| compound | functional | remark | bond dissociation energy at 0 K [eV] |
|---|---|---|---|
| F atom loss from gaseous GeHF3 to form GeHF2 | CCSD(T)//ωB97X-D3(BJ) | not checked against measurements | 5.59 |